Calculated properties

HfRuRhGa in #216 by DFT-r2SCAN (remark: metallic, and in good metals electrons carry most of the heat) -> bulk over shear modulus 2.01, longitudinal sound speed 5.38 km/s, transverse sound speed 2.94 km/s, mean sound speed 3.28 km/s, Debye temperature 395 K, minimum lattice thermal conductivity 1.0 W/(m K)